Calculated properties

[r2SCAN] V2CGe MAX phase (11-20), thickness t = 4.5 Å: work function = 4.32 eV
[LDA] InSbSe2 (11-20) (R-3m), thickness t = 6.2 Å: work function = 4.16 eV
[PBEsol] Ca4Ba3 (001) (I4/mmm), thickness t = 15.5 Å: work function = 2.32 eV
[r²SCAN+D3(BJ)] V3C (100) (Pmmn), thickness t = 10.4 Å: work function = 4.72 eV
[mBEEF] HfBiTe (R-3m), sheet, 4 layers: work function = 5.06 eV
[mBEEF] Sn3Pd2 (0001) (P6_3/mmc), thickness t = 6.5 Å (remark: doubtful): work function = 4.03 eV
[HSE06] AuRu4Sc5 (110) (P4/mmm), thickness t = 6.8 Å: work function = 4.09 eV
[PBEsol] VNb2Se4 (010) (C2/m), thickness t = 6.9 Å (remark: not the ground state): work function = 4.65 eV
[PBEsol] Ga3PtSr (100) (Cmcm), thickness t = 9.4 Å: work function = 3.91 eV
[r2SCAN] Zn4Rh2GeSi (11-20) (P-6m2), thickness t = 4.1 Å: work function = 4.65 eV
[PBEsol] Al4CuRu (101) (P4/nbm), thickness t = 11.7 Å: work function = 4.69 eV
[HSE06] Zn2Ni6N (111) (Fm-3m), thickness t = 4.2 Å: work function = 5.23 eV
[r²SCAN+SOC] PdIr2Y4 (0001) (R-3m), thickness t = 15.6 Å: work function = 2.53 eV
[AM05] In2CuAu6 (100) (P4_2/mnm), thickness t = 8.8 Å: work function = 4.28 eV
[HISS] Sn2InNi8 (001) (Immm), thickness t = 16.4 Å: work function = 4.69 eV
[r2SCAN] Cu8Pt (001) (I4/mmm), thickness t = 7.3 Å: work function = 4.64 eV
[PBEsol] Tl2CdGeS4 (I-42m), (001) surface, 6.5 Å film (remark: doubtful): work function = 5.55 eV
[N12] PtAuSn4 (P4/mmm), (101) surface, 3.8 Å film: work function = 3.94 eV
[PBEsol] L10 RhV (101), thickness t = 4.3 Å (remark: doubtful: the cells may differ in a second way, such as a distortion that only some of them made, so their differences needn't come from the stated change): work function = 4.84 eV
[HSE06] NbPd2 (I4/mmm), (100) surface, 8.4 Å film: work function = 4.35 eV
[r2SCAN] Sn3InAg (001) (C2/m), thickness t = 17.4 Å: work function = 4.14 eV
[HSE03] Zr2ZnIn, (100) film, about 11 Å thick ({110} on the underlying tetragonal axes), with Ga for the outermost In: work function = 3.75 eV
[optB88-vdW] MnPt2Zn8 (Immm), (010) surface, 3.5 Å film (remark: not the ground state): work function = 3.87 eV
[PBEsol] IrV8 (100) (I4/mmm), thickness t = 13.3 Å: work function = 4.05 eV
[r²SCAN+D3(BJ)-ATM] Pd6Zn2B (Fm-3m), (111) surface, 9.1 Å film: work function = 4.73 eV
[r2SCAN] Al2CuRu (110) (Fm-3m), thickness t = 6.3 Å: work function = 4.79 eV
[r2SCAN] BaPtBi3 (Pmn21), (010) surface, 13.1 Å film: work function = 3.17 eV
[r2SCAN] AuV6, slab model of the (10-10) surface, roughly 10 Å in thickness, corresponding to a {541} face of the cubic parent: work function = 4.31 eV
[LDA] TaHfSe (P4/nmm), two-dimensional crystal, 3-layer slab: work function = 4.23 eV
[HSE06] Ni4ScMg3 (110) (P4/mmm), thickness t = 8.7 Å: work function = 3.84 eV
[HSE06] LaPdSn2 (Cmcm), (100) surface, 6.7 Å film: work function = 3.80 eV
[PBEsol] AlInAu3 (010) (P2_1/m), thickness t = 4.3 Å: work function = 4.52 eV